Calculated properties

Sn atom dissolved interstitially in amorphous Ta2O5, in charge state +2, E_F = (E_VBM + E_CBM)/2, averaged over the most favourable site per cell by r²SCAN (remark: not checked against measurements; a learned potential made the glass; the glass settled further in some cells) -> insertion energy relative to bulk Sn -1.31 eV, solution energy relative to an isolated Sn atom -4.44 eV
TaN (tantalum mononitride) (space group P-62m), germanium in an interstitial position by optB86b-vdW on r²SCAN geometries (remark: not checked against measurements; may not be converged with the cell's size; it pushes an atom of N off its site) -> heat of solution of Ge from bulk germanium 7.36 eV